Compound	Case	Functional	Remark	Result
non-crystalline InGaZnO₄	In atom (bonded to 5 O; 2.65 Å from the defect) at interstitial H (charge +1; as a hydroxyl; nearest metals Ga at 2.5 Å, Ga at 2.6 Å, In at 2.6 Å, Ga at 2.9 Å and Zn at 3.1 Å)	HSE06 on r2SCAN geometries	such values missed their lab check, which had only other elements; a learned potential made the glass	C_Q (e²qQ/h) of ¹¹⁵In 341 MHz
a-In–Ga–Zn–O with cation ratio In:Ga:Zn = 2:1:1	In atom (bonded to 5 O at 2.05 to 2.17 Å), undefected host, quenched structure no. 1	DFT (r2SCAN)	such values missed their lab check, which had only other elements; a learned potential made the glass	C_Q (e²qQ/h) of ¹¹⁵In 252 MHz; asymmetry ηQ of the quadrupole coupling tensor 0.87
non-crystalline In₂O₃	In atom (bonded to 6 O; 3.29 Å from the defect) at interstitial H (charge -1; as a hydroxyl; nearest metals In at 2.6 Å, In at 2.7 Å, In at 3.0 Å, In at 3.2 Å and In at 3.2 Å)	HSE06 on r2SCAN geometries	such values missed their lab check, which had only other elements; a learned potential made the glass; it may ionize in a larger cell; metals trap two of the electrons, and in HSE06 such forms are almost never as stable as charge +1; includes a lasting rearrangement of the glass	C_Q (e²qQ/h) of ¹¹⁵In 276 MHz
amorphous In-Ga-Zn oxide (In:Ga:Zn = 4:2:3)	In atom (bonded to 6 O; 3.75 Å from the defect) at interstitial H (charge -1; as H on metal; nearest metals Zn at 1.6 Å, In at 1.9 Å, In at 2.4 Å, In at 3.1 Å and In at 3.2 Å)	DFT (r2SCAN)	such values missed their lab check, which had only other elements; a learned potential made the glass; usually not the lowest form at this charge; includes a lasting rearrangement of the glass	C_Q (e²qQ/h) of ¹¹⁵In -187 MHz; asymmetry ηQ of the quadrupole coupling tensor 0.23